Simulation summary

DFT-PBE run on MgO [Fm-3m], -2.4% uniaxial strain along [111], other dimensions held finished: computed minimum direct band gap = 5.216 eV [expt.: unstrained MgO (rocksalt, Fm-3m): band gap 7.5 eV (direct)]